{"formula": "PbZrO3", "sg": "R-3c", "case": "+4.5% shear strain between [1-100] and [0001]", "xc": "revTPSS", "effective mass of electrons [m_0]": 0.33}
{"formula": "YTeS", "sg": "Cm", "xc": "GGA-PBEsol", "remark": "doubtful", "effective mass of electrons [m_0]": 0.36}